Calculations on Ge2C3 (space group C2/m) with HSE06 hybrid DFT yield a mean bond length at the Ge site for 2-fold coordination of 1.960 Å. With r2SCAN meta-GGA, we obtain for Y4Pb7Ge (space group Cm) a mean bond length at the Ge site for 2-fold coordination of 3.097 Å and a mean bond length at the Pb site for 2-fold coordination of 3.128 Å.